DFT results

crystal, system, method, remark, "base-10 logarithm of the per-site net rate in s⁻¹ at 150 °C, assuming no competing reactions", "base-10 logarithm of the per-site net rate in s⁻¹ at 250 °C, assuming no competing reactions", "base-10 logarithm of the per-site net rate in s⁻¹ at 350 °C, assuming no competing reactions"
amorphous SiO₂ with 4.1×10¹⁴ OH/cm², "reaction O-H* + Ru(tmm)(CO)3 → O-Ru(CO)3(tmm·H)* (Ru(tmm)(CO)3 = tricarbonyl(trimethylenemethane)ruthenium) at a full inhibitor layer of butyl(dimethylamino)dimethylsilane (bound by SiMe2(nBu)(NMe2) + H* → SiC6H15* + C2H7N; 2.1 per nm²), less one molecule per cell,, 1.45 nm² surface unit cell, gas-phase pressure of 10 Pa", transition-state theory on ωB97M-V//r²SCAN+rVV10, "not checked against measurements; from a constrained structure, not a true saddle; one patch of a glass that a learned potential made; the product can fall back, so it assumes a further step that takes 1 s; the slab has a lower form; with estimated vibrations", -10.3, -8.7, -8.9